Computed values

OH-terminated amorphous HfO$_2$ (6.7 OH nm⁻²), reaction O-H* + MoCl5 → O-MoCl4* + HCl at a full inhibitor layer of acetylacetone (enol) (bound by Hacac + OH* → C5H7O2* + H2O; 3.3 per nm²), cell footprint 1.19 nm², gas pressure set to 10 Pa | transition-state theory on r2SCAN+rVV10 (remark: not checked against measurements; a product has no bond to the surface, and might desorb; a surface atom is drawn up, over an unknown barrier; an electron may have moved between the precursor and the surface; from a constrained structure, not a true saddle; one patch of a glass that a learned potential made; the adsorbed precursor is ionized, so this holds only at about one per cell; with estimated vibrations) | log10(r$_{net}$ / s⁻¹) per site at 250 °C, competing reactions neglected: -2.5 | log10(r$_{net}$ / s⁻¹) per site at 400 °C, competing reactions neglected: -2.4 | log10(r$_{net}$ / s⁻¹) per site at 550 °C, competing reactions neglected: -2.3
(101) face of α-cristobalite (SiO$_2$) bearing 4.9 chlorine atoms per square nanometer, reaction Cl* + MoOCl4 → MoOCl5* (bound by one of its O in the place of that Cl), cell footprint 1.63 nm², gas pressure set to 10 Pa | transition-state theory on ωB97M-V//r2SCAN+rVV10 (remark: r2SCAN+rVV10 missed its lab check on sticking probabilities; the product can fall back, so it assumes a further step that takes 1 s; with estimated vibrations) | log10(r$_{net}$ / s⁻¹) per site at 150 °C, competing reactions neglected: -17.8 | log10(r$_{net}$ / s⁻¹) per site at 250 °C, competing reactions neglected: -17.1 | log10(r$_{net}$ / s⁻¹) per site at 350 °C, competing reactions neglected: -16.5 | log10(r$_{net}$ / s⁻¹) per site at 450 °C, competing reactions neglected: -16.1